1. CuCeCsS₃ in Cmcm: GGA-PBE computed direct band gap 0.72 eV